First-principles data

Compound; Space group; System; Method; Remark; Result
Al2 Co1 Cu1; P4/mmm; +0.8% uniaxial strain along [110]; MACE-MPA-0 (machine-learned potential); -; V/N 12.3 Å^3/atom
Pb1 S2 Sn1; Fd-3m; -; r²SCAN+SOC; doubtful: it includes the strain energy of another functional's geometry; energy relative to the R-3m ordering 0.004 meV atom⁻¹